DFT results

- NiPtO4 (P-3m1), periodic 2/2 multilayer: r2SCAN+rVV10 energy of formation -0.66 eV per atom